* Li10PbSi2O10 [C2/m]: r²SCAN+SOC bandgap (r2SCAN, SOC included) 3.28 eV
* ZrSi64 [P-43m]: HSE06 calculated energy gap 0.00 eV
* BaMgPdSn2 [P4/nmm, no. 129]: r2SCAN average interband ε₂ between 800 and 2500 nm 27
* Pt7Ga3 [C2/m]: r2SCAN bulk modulus 220 GPa